- AgNZr$_2$ (Cmcm): r2SCAN ε′(633 nm) -2.9, imaginary relative permittivity (2nk) at 633 nm 18